First-principles data

We ran r2SCAN0 on HfSb₂SrTe₂ in P4mm (under biaxial strain of -0.75% in the (100) plane) and found that its computed bandgap energy is 0.00 eV.